DFT results

With MACE-MPA-0 (machine-learned potential), we obtain for AgCu4NiIr (Cm, #8) an IrNiCu5–IrNiAg5 mixing energy (Cm endmembers as reference) of 47.88 meV atom⁻¹.